Computed values

InAlPAs (P1), neutral Al vacancy (next to 3 As and 1 P), 32-atom cell, from the pure elements | DFT (PBEsol) | formation energy: 3.87 eV
Ti2Al2Hf2C5 (R-3m, no. 166), neutral hafnium antisite on the aluminum site, 33-atom cell, from the pure elements | hybrid DFT (HSE06) (remark: doubtful: it includes the strain energy of another functional's geometry) | formation energy: 0.61 eV